Calculated properties

a bilayer of GaSe-type In2SSe (Se-In-In-S from the bottom) on InSe in AbbA CbbC stacking, sites lettered from the bottom, anions in capitals, strained to a common lattice / DFT-LDA (remark: not checked against measurements) / energy relative to AbbA BaaB stacking -4.10 meV per unit cell / vdW gap d_vdW (atomic plane to atomic plane) 2.833 angstrom / electrostatic potential of the top vacuum region relative to the bottom one -200.7 mV / interlayer C-mode frequency (rigid-layer approximation) 15.4 cm⁻¹ / rigid-layer compressional mode frequency 23.6 cm⁻¹
antiparallel bilayer of GaSe with its upper layer shifted 5/12 of the cell's long diagonal from AbbA AccA stacking, sites lettered from the bottom, anions in capitals, AbbA BaaB is at 1/3 / r2SCAN+rVV10 (remark: not checked against measurements) / energy relative to AbbA BaaB stacking 7.71 meV per unit cell / vdW gap d_vdW (atomic plane to atomic plane) 3.380 angstrom